Calculations on Cs2RbIrCl6 (space group No. 225) with r2SCAN+rVV10 yield an E_f of -1.7 eV atom⁻¹.
With r2SCAN+U, we obtain for LuCr4Cm3O12 (space group No. 6) an E_f of -3.1 eV atom⁻¹.
With r2SCAN, we obtain for Hg6Si2O7 (space group No. 12) an E_f of -1.4 eV atom⁻¹.
Calculations on C24H16CuF6O4 (space group P-1) with r2SCAN+rVV10 yield an E_f of -0.4 eV atom⁻¹.
Calculations on Pt4CuZn8 (space group Pmm2) with r2SCAN yield an E_f of -0.4 eV atom⁻¹.
With r2SCAN+U+rVV10, we obtain for C5H16N2O10Te2V2 (space group No. 2) an E_f of -0.8 eV atom⁻¹.
Calculations on SrCaHfTiO6 (space group No. 216) with r2SCAN yield an E_f of -3.5 eV atom⁻¹.
Calculations on Cr2N (chromium heminitride) (space group No. 60) with r2SCAN yield an E_f of -0.4 eV atom⁻¹. As measured, Cr2N (P-31m) has a formation enthalpy of -125.52 kJ/mol, or -0.43364 eV/atom (298 K).
With r2SCAN, we obtain for CaNi2Ga5 (space group Immm) an E_f of -0.4 eV atom⁻¹.
Calculations on MnCu5Au2 (space group No. 139) with r2SCAN yield an E_f of 0.0 eV atom⁻¹.
Calculations on Ca3Pd2Ag (space group Cmmm) with r2SCAN yield an E_f of -0.5 eV atom⁻¹.
Calculations on Ta2Ni3Pt2 (space group No. 12) with r2SCAN yield an E_f of -0.5 eV atom⁻¹.
Calculations on CaAg3Zn8 (space group No. 156) with r2SCAN yield an E_f of -0.1 eV atom⁻¹.
With r2SCAN, we obtain for CuMnSnS4 (space group No. 74) an E_f of -0.6 eV atom⁻¹.
With r2SCAN+rVV10, we obtain for Tl2BiGaI6 (space group No. 146) an E_f of -0.5 eV atom⁻¹.
With r2SCAN, we obtain for La2Co2Ni (space group No. 12) an E_f of -0.1 eV atom⁻¹.
With r2SCAN+U, we obtain for Li4Fe2O5 (space group No. 65) an E_f of -2.0 eV atom⁻¹.
With r2SCAN, we obtain for Ac(OH)3 (space group P63/m) an E_f of -2.1 eV atom⁻¹.
With r2SCAN+U, we obtain for Li2MoOF5 (space group No. 8) an E_f of -2.9 eV atom⁻¹.
Calculations on Co5RhPt6 (space group No. 71) with r2SCAN yield an E_f of -0.1 eV atom⁻¹.
With r2SCAN+rVV10, we obtain for Sr3SiAs4 (space group No. 62) an E_f of -1.0 eV atom⁻¹.
Calculations on Hf6MnFe5 (space group No. 71) with r2SCAN yield an E_f of -0.1 eV atom⁻¹.
Calculations on Ni2TiGe (space group No. 194) with r2SCAN yield an E_f of -0.5 eV atom⁻¹.
Calculations on SrCaCu2Ga2 (space group No. 164) with r2SCAN yield an E_f of -0.3 eV atom⁻¹.